First-principles data

r²SCAN+rVV10 predicts that Mg in place of Al at the 180° domain wall on (10-10) in wurtzite AlN (the zigzag inversion boundary IDB*, charge -1, one defect per 185 Å² of wall) has a d<sub>min</sub>(Mg) at the lowest-energy domain-wall site of 2.00 Å, a net Bader charge of Mg at its preferred position at the wall of 1.69 e, a min. Mg bond length (preferred domain) of 2.02 Å and an AIM charge of Mg (Bader partitioning) in the domain of lowest energy of 1.69 e. r²SCAN+rVV10 predicts that Mg_Ga at the 180° domain wall parallel to (10-10) in hexagonal wurtzite GaN (zigzag inversion domain wall IDB*, defect charge -1, one defect in every 99 Å² of wall plane) has a d<sub>min</sub>(Mg) at the lowest-energy domain-wall site of 2.01 Å, a net Bader charge of Mg at its preferred position at the wall of 1.69 e, a min. Mg bond length (preferred domain) of 2.03 Å and an AIM charge of Mg (Bader partitioning) in the domain of lowest energy of 1.69 e. r²SCAN+rVV10 gives the Mg-for-Al and O-for-N co-substitution pair at the (11-20) 180° domain wall of wurtzite-structure AlN (armchair-type inversion boundary, defect complex of charge 0 at fractional coordinates (0.333, 0.667, 0) and (0.333, 0.667, -0.5) of the nonpolar parent phase, one per 107 Å² of wall) a d<sub>min</sub>(Mg) at the lowest-energy domain-wall site of 1.96 Å, a net Bader charge of Mg at its preferred position at the wall of 1.70 e, a d<sub>min</sub>(O) at the lowest-energy domain-wall site of 1.86 Å, a net Bader charge of O at its preferred position at the wall of -1.79 e, a min. Mg bond length (preferred domain) of 1.99 Å and an AIM charge of Mg (Bader partitioning) in the domain of lowest energy of 1.70 e. r²SCAN+rVV10 predicts that a co-substituted Mg/Hf pair on two Ga sites at the 180° ferroelectric domain wall parallel to (10-10) in wurtzite GaN (m-plane IDB*, defect in the 0 charge state at (0.333, 0.667, 0) + (-0.333, 0.333, -0.5), nonpolar parent setting, areal density 1/(99 Å²)) has a d<sub>min</sub>(Mg) at the lowest-energy domain-wall site of 2.02 Å, a net Bader charge of Mg at its preferred position at the wall of 1.69 e, a d<sub>min</sub>(Hf) at the lowest-energy domain-wall site of 2.00 Å, a net Bader charge of Hf at its preferred position at the wall of 2.34 e, a min. Mg bond length (preferred domain) of 2.02 Å and an AIM charge of Mg (Bader partitioning) in the domain of lowest energy of 1.69 e.